First-principles data

r2SCAN ΔSCF on HSE06 geometries run on HfO2 on (001)-oriented Ge, O atom (bonded to 4 Hf at 2.07 to 2.28 Å; 4.4 Å into the amorphous HfO2 from the interface) in a stack (remark: atoms' shifts narrowly missed their lab check; one small model of the interface) finished: O 1s binding energy shift relative to the average inside the amorphous HfO2 = 0.24 eV
r2SCAN ΔSCF run on am-InGaZnO4, O atom (of those within 4 Å) whose 1s level changes most at an O vacancy holding two H (charge 0) (remark: not checked against measurements; a learned potential made the glass; some sites aren't minima in HSE06; some sites include a lasting rearrangement of the glass) finished: mean O 1s core-level binding-energy shift over 15 sites (relative to the O mean in the defect-free film) = -0.14 eV, O 1s core-level shift (CLS) from the mean O 1s BE of the defect-free film, minimum across 15 sites = -0.77 eV, O 1s BE shift vs. the defect-free film's O mean (highest of 15 sites) = 1.21 eV, 1σ spread of the O 1s core-level binding-energy shift over 15 sites = 0.56 eV
PBEsol ΔSCF on r2SCAN+rVV10 geometries run on low-cristobalite SiO2 (101) facet terminated by single silanols at 4.9/nm², O atom (in C4H10AlO4; bonded to H and O; accepting an H bond from O, donating an H bond to O) of the adsorbed product of the step O-AlMe(OiPr)* + O3 → O-Al(OiPr)(CH2-OOOH)* (earlier: AlMe2(OiPr) monomer binds at O-H and loses Me as CH4), coverage 0.61 × 10¹⁴ cm⁻² (remark: not checked against measurements; the product may have lower forms; less sure, as electrons probably drifted into a level that the hole pulls down) finished: O 1s BE shift (reference: O attached to O in O3 vapor) = -2.51 eV
LAK ΔSCF on r2SCAN geometries run on amorphous In-Zn oxide (In:Zn = 1:2), O atom (of a hydroxyl; neighbours Zn at 1.98 Å (which has 4 O), Zn at 2.12 Å (4 O), In at 2.57 Å (6 O); H at 0.973 Å; 0.97 Å from the defect) at interstitial H (charge -1; as a hydroxyl; nearest metals Zn at 2.5 Å, Zn at 2.5 Å, Zn at 2.7 Å, In at 2.9 Å and Zn at 3.1 Å) (remark: a learned potential made the glass; it may ionize in a larger cell; metals trap two of the electrons, and in HSE06 such forms are almost never as stable as charge +1; includes a lasting rearrangement of the glass; without the cell's charged background, about 0.2 eV higher per unit of positive charge) finished: O 1s binding energy relative to the average for oxygen in the defect-free film = 1.87 eV
r2SCAN ΔSCF run on baddeleyite-type hafnium oxide, iridium on the hafnium site, charge -1, atom: O with 1 Ir at 2.02 Å and 2 Hf at 2.03 to 2.07 Å, 2.0 Å from the defect (remark: such values missed their lab check) finished: O 1s XPS chemical shift vs. the equivalent site in the defect-free crystal = 0.11 eV, O 1s core-level binding energy shift relative to the average over O sites in the perfect crystal = -0.13 eV, O 1s initial-state CLS vs. the equivalent site in defect-free bulk = 0.32 eV, final-state relaxation contribution to the O 1s BE shift from the perfect-lattice value at the same site = -0.21 eV
PBEsol ΔSCF on HSE06 geometries run on SiO2 on Si(001) (model 2), O atom (bonded to 1 H at 0.98 Å and 2 Si at 1.77 to 1.78 Å; bonded to the added H; 4.8 Å into the amorphous SiO2 from the interface) at interstitial H (charge +1; 5.4 Å into the amorphous SiO2 from the interface) in a stack (remark: atoms' shifts narrowly missed their lab check; one small model of the interface; a final state kept from drawing electrons into an empty level) finished: O 1s binding energy shift with respect to the same atom without the defect = 3.82 eV, initial-state O 1s binding energy shift relative to the same atom in the defect-free structure = 3.64 eV, final-state contribution to the O 1s core-level shift relative to the same atom without the defect = 0.18 eV
HSE06 ΔSCF on r2SCAN geometries run on amorphous 5:1:3 indium-gallium-zinc oxide, O atom (of those within 4 Å) whose 1s level changes most at an O vacancy holding two H (charge 0) (remark: not checked against measurements; a learned potential made the glass; some sites include a lasting rearrangement of the glass) finished: mean O 1s core-level binding-energy shift over 4 sites (relative to the O mean in the defect-free film) = -0.10 eV, O 1s core-level shift (CLS) from the mean O 1s BE of the defect-free film, minimum across 4 sites = -0.96 eV, O 1s BE shift vs. the defect-free film's O mean (highest of 4 sites) = 0.42 eV, 1σ spread of the O 1s core-level binding-energy shift over 4 sites = 0.61 eV
r2SCAN ΔSCF on r2SCAN+rVV10 geometries run on bare Pd(111), O atom (in ClMoO2; bonded to Mo) of the adsorbed product of the step MoO2Cl2 → MoO2Cl* + Cl*, coverage 0.95 per nm² (remark: not checked against measurements; the product may have lower forms) finished: O 1s core-electron binding energy shift (ΔCEBE) relative to O bound to Mo in an isolated MoO2Cl2 molecule once the adsorbate-free substrate's work function is added = -3.60 eV, O 1s initial-state shift vs. Mo-bound O in MoO2Cl2(g), adsorbate-free surface work function added = -0.79 eV, final-state term of ΔBE(O 1s) vs. O bonded to Mo in gas-phase MoO2Cl2, after adding the work function Φ of the adsorbate-free surface = -2.81 eV
HSE06 ΔSCF on r2SCAN geometries run on amorphous 2:1:1 indium-gallium-zinc oxide, O atom (neighbours Ga at 1.85 Å (which has 5 O), Zn at 2.10 Å (4 O), Zn at 2.10 Å (4 O), In at 2.17 Å (6 O); 2.37 Å from the defect) at interstitial H (charge -1; as H on metal; nearest metals In at 1.8 Å, Zn at 1.9 Å, Zn at 1.9 Å, Zn at 2.3 Å and Ga at 3.2 Å) (remark: not checked against measurements; a learned potential made the glass; usually not the lowest form at this charge; without the cell's charged background, about 0.2 eV higher per unit of positive charge) finished: O 1s binding energy relative to the average for oxygen in the defect-free film = -0.11 eV
HSE06 ΔSCF on r2SCAN+rVV10 geometries run on ZrO2(-111) (monoclinic, clean surface), O atom (bonded to H and C, and to Zr of the surface) of intact adsorbed HCOOH, coverage 0.75 × 10¹⁴ cm⁻² (remark: not checked against measurements; at best metastable, as a reacted form is lower) finished: O 1s BE shift (ref. O bound to H and C in HCOOH gas) = -2.20 eV
r2SCAN ΔSCF run on wurtzite gallium nitride (P63mc, no. 186), oxygen–phosphorus defect pair (O_N–P_N), charge +1, atom: O with 4 Ga at 2.01 to 2.03 Å, part of the defect (remark: such values missed their lab check) finished: O 1s core-level shift with respect to O_N in the +1 charge state = -0.05 eV, initial-state contribution to the O 1s core-level shift relative to substitutional O on the N site in charge state +1 = -0.03 eV, final-state relaxation contribution to the O 1s BE shift (reference: O on the N sublattice at charge +1) = -0.02 eV
HSE06 ΔSCF run on a-HfO2/a-InGaZnO4 stack, O atom (bonded to 2 Zn at 1.85 to 1.89 Å and 1 In at 2.01 Å; 2.8 Å from the defect's centre; 0.2 Å into the amorphous InGaZnO4 from the interface) at an O vacancy with added F (charge +1; 2.6 Å into the amorphous InGaZnO4 from the interface) in a stack (remark: atoms' shifts narrowly missed their lab check; one small model of the interface; includes a wider rearrangement of the stack) finished: O 1s CLS vs. mean BE inside defect-free a-InGaZnO4 = -0.43 eV